compound  space group  case  theory  remark  result
antifluorite disodium selenide  -  +3% uniaxial strain parallel to [001]  rSCAN  -  energy relative to the unstrained cell 2.901 meV/atom; uniaxial stress, positive in tension 1.306 GPa
tetragonal lead titanium oxide  #99  (001) biaxial strain, ε = -3%  PBE  -  energy relative to the unstrained cell 13.85 meV/atom; mean in-plane stress, positive in tension -5.382 GPa
B4 zinc monoxide  -  (0001) biaxial strain, ε = +0.8%  PET-MAD-S 1.6 (machine-learned potential)  -  energy relative to the unstrained cell 1.044 meV/atom; mean in-plane stress, positive in tension 1.762 GPa
ordered Ge0.25Si0.75  #156  (0001) biaxial strain, ε = -3%  r²SCAN  -  energy relative to the unstrained cell 28.53 meV/atom; mean in-plane stress, positive in tension -7.672 GPa
platinous sulfide  #131  (001) biaxial strain, ε = -3%  r²SCAN+rVV10  -  energy relative to the unstrained cell 18.38 meV/atom; mean in-plane stress, positive in tension -5.313 GPa
cuprite (dicopper oxide)  -  (001) biaxial strain, ε = -1.5%  PET-OMAD-S+D3(BJ) (machine-learned potential)  -  energy relative to the unstrained cell -0.258 meV/atom; mean in-plane stress, positive in tension 0.193 GPa
zinc-blende ZnSe  F-43m  +2% uniaxial strain along [111]  MACE-MPA-0 (machine-learned potential)  -  energy relative to the unstrained cell 2.709 meV/atom; uniaxial stress, positive in tension 1.832 GPa
H2CdO2  P-3m1  -2.4% biaxial strain in the (0001) plane  PET-MAD-S 1.6+D3(BJ) (machine-learned potential)  -  energy relative to the unstrained cell 5.636 meV/atom; mean in-plane stress, positive in tension -3.939 GPa
InAl2NAs2  I-4m2  +2% biaxial strain in the (001) plane, other dimensions held  PBEsol  -  energy relative to the unstrained cell 9.772 meV/atom; mean in-plane stress, positive in tension 4.018 GPa
O3-NaRhO2  -  (0001) biaxial strain, ε = +2%  PBE  -  energy relative to the unstrained cell 7.517 meV/atom; mean in-plane stress, positive in tension 5.557 GPa
alpha-quartz silicon(IV) oxide  #152  (0001) biaxial strain, ε = +0.5%  PET-OMat-S+D3(BJ) (machine-learned potential)  -  energy relative to the unstrained cell 0.179 meV/atom; mean in-plane stress, positive in tension 0.451 GPa
T2-MgAl2C2  -  -3% uniaxial strain parallel to [11-20]  PET-OMat-S (machine-learned potential)  -  energy relative to the unstrained cell 8.016 meV/atom; uniaxial stress, positive in tension -7.837 GPa
beta-trilithium nitride  #194  -1.5% uniaxial strain parallel to [1-100]  PBE+D4  -  energy relative to the unstrained cell 0.770 meV/atom; uniaxial stress, positive in tension -1.906 GPa
AuIn2  Fm-3m  +1% biaxial strain in the (111) plane  RPBE  doubtful  energy relative to the unstrained cell 1.391 meV/atom
body-centered cubic columbium  -  (001) biaxial strain, ε = +0.75%  GFN1-xTB (tight binding)  -  energy relative to the unstrained cell 1.057 meV/atom; mean in-plane stress, positive in tension 0.960 GPa
wurtzite AlN  P63mc  +2.4% biaxial strain in the (0001) plane, other dimensions held  PBEsol  -  energy relative to the unstrained cell 17.52 meV/atom; mean in-plane stress, positive in tension 11.17 GPa
InAlN2  P3m1  -1.6% biaxial strain in the (0001) plane  r²SCAN  -  energy relative to the unstrained cell 7.236 meV/atom; mean in-plane stress, positive in tension -5.663 GPa
AlB2N2P  #156  (0001) biaxial strain, ε = -0.75%  PBEsol  -  energy relative to the unstrained cell 1.596 meV/atom; mean in-plane stress, positive in tension -3.670 GPa
ordered Sn0.5Ge0.5S0.5Se0.5  #160  (0001) biaxial strain, ε = +1.5%  PET-OMat-S (machine-learned potential)  -  energy relative to the unstrained cell 2.004 meV/atom; mean in-plane stress, positive in tension 0.912 GPa
rutile germanium oxide  -  biaxially strained by +1.5% in the (001) plane, cell otherwise fixed  PBEsol  -  energy relative to the unstrained cell 5.529 meV/atom; mean in-plane stress, positive in tension 6.136 GPa
1T-stannic sulfide  -  (0001) biaxial strain, ε = -1%  PET-OMat-S+D3(BJ) (machine-learned potential)  -  energy relative to the unstrained cell 2.445 meV/atom; mean in-plane stress, positive in tension -1.755 GPa
Ta  Im-3m  +1% biaxial strain in the (001) plane  spline MEAM (force field)  -  energy relative to the unstrained cell 2.946 meV/atom; mean in-plane stress, positive in tension 2.512 GPa
Pt2Al3  #164  (0001) biaxial strain, ε = -3%  MEAM (force field)  -  energy relative to the unstrained cell 31.57 meV/atom; mean in-plane stress, positive in tension -10.68 GPa
ordered Ge0.75Si0.25  #115  (001) biaxial strain, ε = +3%  vdW-DF-cx  -  energy relative to the unstrained cell 15.24 meV/atom; mean in-plane stress, positive in tension 3.430 GPa